Calculations on HfWO$_5$ [No. 51] (at 2.5 GPa) with PET-MAD-S 1.6 (machine-learned potential) yield a mean atomic volume of 12.4 A^3/atom.
Calculations on PtZnAl2 [P-3m1] with DFT-PBEsol yield a mean atomic volume of 17.3 A^3/atom.